low-density amorphous InGaZnO₄ (5.24 g/cm³), In atom (with a share of the trapped electrons; neighbours O at 2.08, 2.20, 2.25 and 2.32 Å; nearest metal In at 2.74 Å; 4.47 Å from the defect) at interstitial H (charge -1; as a hydroxyl; nearest metals Zn at 2.5 Å, In at 2.7 Å, In at 2.7 Å, Zn at 3.1 Å and In at 3.3 Å)
functional: DFT-r2SCAN
remark: such values missed their lab check, which had only other elements; a learned potential made the glass; it may ionize in a larger cell; metals trap two of the electrons, and in HSE06 such forms are almost never as stable as charge +1; includes a lasting rearrangement of the glass
¹¹⁵In nuclear quadrupole coupling constant (C_Q): -359 MHz
asymmetry ηQ of the quadrupole coupling tensor: 0.64